When the vaporization of 1/2 Re2(CO)10(s) as ReC5O5(g) (molecular crystal, space group C2/c, 2 formula units per primitive cell) is calculated with rev-vdW-DF2 (remark: this method missed its lab check on differences between like compounds; probably too high, as the crystal has no thermal expansion or disorder), the ΔS_sub(298 K, 1 bar) is 210 J/(mol K).
We ran rev-vdW-DF2 on the sublimation Sn(Me)3(OH)(s) → Sn(Me)3(OH)(g) (chain structure, space group P21, an ordered model of a disordered crystal) (remark: this method missed its lab check on differences between like compounds; probably too high, as the crystal has no thermal expansion or disorder) and found that its ΔS_sub(298 K, 1 bar) is 217 J/(mol K).
We ran rev-vdW-DF2 on SbI3 as a crystalline solid (molecular crystal, space group R-3, 2 formula units per primitive cell) (remark: this method missed its lab check on differences between like compounds; probably too high, as the crystal has no thermal expansion or disorder; the crystal's bond lengths may be wrong, to judge by measurements) and found that its ΔS_sub(298 K, 1 bar) is 186 J/(mol K).
When solid MoF6 (molecular crystal, space group Pnma, 4 formula units per primitive cell) is calculated with rev-vdW-DF2 (remark: this method missed its lab check on differences between like compounds; probably too high, as the crystal has no thermal expansion or disorder; the volume may be wrong, to judge by measurements), the ΔS_sub(298 K, 1 bar) is 152 J/(mol K).
We ran rev-vdW-DF2 on solid Zr(C8H13O3)4 (C8H13O3 has SMILES CC([O-])=CC(=O)OC(C)(C)C) (molecular crystal, space group I41/a, 2 formula units per primitive cell) (remark: this method missed its lab check on differences between like compounds; probably too high, as the crystal has no thermal expansion or disorder; a very soft mode may overstate the entropy and pressure) and found that its ΔS_sub(298 K, 1 bar) is 326 J/(mol K).
When the sublimation 1/2 Al2(C2H6NO)2(Et)4(s) → AlC6H16NO(g) (C2H6NO has SMILES NCC[O-]) (molecular crystal, space group P21/c, 2 formula units per primitive cell) is calculated with rev-vdW-DF2 (remark: this method missed its lab check on differences between like compounds; probably too high, as the crystal has no thermal expansion or disorder), the ΔS_sub(298 K, 1 bar) is 239 J/(mol K).
We ran rev-vdW-DF2 on Ga(NH3)Cl3 as a crystalline solid (molecular crystal, space group Pbca, 8 formula units per primitive cell, hypothetical packing copied from the Al analogue) (remark: this method missed its lab check on differences between like compounds; probably too high, as the crystal has no thermal expansion or disorder; a free molecule has an imaginary mode) and found that its ΔS_sub(298 K, 1 bar) is 189 J/(mol K).
When solid Co(iPr-amd)2 (molecular crystal, space group C2/c, 2 formula units per primitive cell, an ordered model of a disordered crystal) is calculated with rev-vdW-DF2 (remark: this method missed its lab check on differences between like compounds; probably too high, as the crystal has no thermal expansion or disorder), the ΔS_sub(298 K, 1 bar) is 282 J/(mol K).
When solid Nb(C2H6Se)Cl5 (C2H6Se has SMILES C[Se]C) (molecular crystal, space group Cmc21, 2 formula units per primitive cell) is calculated with rev-vdW-DF2 (remark: this method missed its lab check on differences between like compounds; probably too high, as the crystal has no thermal expansion or disorder), the ΔS_sub(298 K, 1 bar) is 198 J/(mol K).
When solid Mo(C2HF2N)(CO)5 (C2HF2N has SMILES [C-]#[N+]C(F)F) (molecular crystal, space group P-1, 2 formula units per primitive cell, hypothetical packing copied from the Cr analogue) is calculated with rev-vdW-DF2 (remark: this method missed its lab check on differences between like compounds; probably too high, as the crystal has no thermal expansion or disorder; a very soft mode may overstate the entropy and pressure), the ΔS_sub(298 K, 1 bar) is 271 J/(mol K).
We ran rev-vdW-DF2 on crystalline Ir(acac)3 (molecular crystal, space group P21/c, 4 formula units per primitive cell, hypothetical packing copied from the Cr analogue) (remark: this method missed its lab check on differences between like compounds; probably too high, as the crystal has no thermal expansion or disorder) and found that its ΔS_sub(298 K, 1 bar) is 269 J/(mol K).
We ran rev-vdW-DF2 on solid C2H10BN (SMILES [BH3-][NH+](C)C) (molecular crystal, space group P21/c, 4 formula units per primitive cell) (remark: this method missed its lab check on differences between like compounds; probably too high, as the crystal has no thermal expansion or disorder) and found that its ΔS_sub(298 K, 1 bar) is 171 J/(mol K).
When the sublimation reaction 2 Be(BH4)2(s) → Be2B4H16(g) (chain structure, space group I41cd, 8 formula units per primitive cell) is calculated with rev-vdW-DF2 (remark: this method missed its lab check on differences between like compounds; probably too high, as the crystal has no thermal expansion or disorder), the ΔS_sub(298 K, 1 bar) is 213 J/(mol K).
We ran rev-vdW-DF2 on the sublimation 1/2 Os2(C5HF6N2)2(CO)6(s) → OsC8F6HN2O3(g) (C5HF6N2 has SMILES FC(F)(F)c1cc(C(F)(F)F)[n-]n1) (molecular crystal, space group P-421m, 2 formula units per primitive cell) (remark: this method missed its lab check on differences between like compounds; probably too high, as the crystal has no thermal expansion or disorder) and found that its ΔS_sub(298 K, 1 bar) is 285 J/(mol K).
We ran rev-vdW-DF2 on solid Cu(C14H28N3OS)2 (C14H28N3OS has SMILES CC(C)N(C(=O)N=C([S-])N(C(C)C)C(C)C)C(C)C) (molecular crystal, space group P-1, 1 formula unit per primitive cell) (remark: this method missed its lab check on differences between like compounds; probably too high, as the crystal has no thermal expansion or disorder; a very soft mode may overstate the entropy and pressure) and found that its ΔS_sub(298 K, 1 bar) is 336 J/(mol K).
We ran rev-vdW-DF2 on the vaporization of 1/2 Nb2Cl10(s) as NbCl5(g) (molecular crystal, space group C2/m, 3 formula units per primitive cell) (remark: this method missed its lab check on differences between like compounds; probably too high, as the crystal has no thermal expansion or disorder) and found that its ΔS_sub(298 K, 1 bar) is 189 J/(mol K).
We ran rev-vdW-DF2 on the sublimation 1/2 Ga2(NEt2)2(tBu)2Cl2(s) → GaC8ClH19N(g) (molecular crystal, space group P-1, 1 formula unit per primitive cell) (remark: this method missed its lab check on differences between like compounds; probably too high, as the crystal has no thermal expansion or disorder; a very soft mode may overstate the entropy and pressure) and found that its ΔS_sub(298 K, 1 bar) is 262 J/(mol K).
We ran rev-vdW-DF2 on solid Zn(C11H25NPSe)2 (C11H25NPSe has SMILES CC(C)N=P([Se-])(C(C)(C)C)C(C)(C)C) (molecular crystal, space group P21) (remark: this method missed its lab check on differences between like compounds; probably too high, as the crystal has no thermal expansion or disorder) and found that its ΔS_sub(298 K, 1 bar) is 233 J/(mol K).
When the sublimation 1/2 Ga2(C2H7N2)2(Me)4(s) → GaC4H13N2(g) (C2H7N2 has SMILES CN(C)[NH-]) (molecular crystal, space group P-1, 1 formula unit per primitive cell) is calculated with rev-vdW-DF2 (remark: this method missed its lab check on differences between like compounds; probably too high, as the crystal has no thermal expansion or disorder), the ΔS_sub(298 K, 1 bar) is 228 J/(mol K).
We ran rev-vdW-DF2 on the sublimation 1/2 Zn2(C7H16NO)2(Et)2(s) → ZnC9H21NO(g) (C7H16NO has SMILES CN(C)CCC(C)(C)[O-]) (molecular crystal, space group P21/c, 2 formula units per primitive cell) (remark: this method missed its lab check on differences between like compounds; probably too high, as the crystal has no thermal expansion or disorder) and found that its ΔS_sub(298 K, 1 bar) is 236 J/(mol K).
We ran rev-vdW-DF2 on the sublimation Cu2(C9H19N2O)2(s) → Cu2(C9H19N2O)2(g) (C9H19N2O has SMILES CCOC(=NC(C)C)[N-]C(C)C) (molecular crystal, space group P21/c, 2 formula units per primitive cell) (remark: this method missed its lab check on differences between like compounds; probably too high, as the crystal has no thermal expansion or disorder; a very soft mode may overstate the entropy and pressure) and found that its ΔS_sub(298 K, 1 bar) is 300 J/(mol K).
We ran rev-vdW-DF2 on Ru(C5H5)(CO)2Cl as a crystalline solid (molecular crystal, space group P21/c, 4 formula units per primitive cell) (remark: this method missed its lab check on differences between like compounds; probably too high, as the crystal has no thermal expansion or disorder) and found that its ΔS_sub(298 K, 1 bar) is 202 J/(mol K).
We ran rev-vdW-DF2 on the sublimation Cd2(S2CNEt2)4(s) → Cd2(S2CNEt2)4(g) (molecular crystal, space group P21/c, 2 formula units per primitive cell) (remark: this method missed its lab check on differences between like compounds; probably too high, as the crystal has no thermal expansion or disorder) and found that its ΔS_sub(298 K, 1 bar) is 333 J/(mol K).
We ran rev-vdW-DF2 on solid B3N3H6 (SMILES B1NBNBN1) (molecular crystal, space group P43212, 4 formula units per primitive cell) (remark: this method missed its lab check on differences between like compounds; probably too high, as the crystal has no thermal expansion or disorder) and found that its ΔS_sub(298 K, 1 bar) is 158 J/(mol K).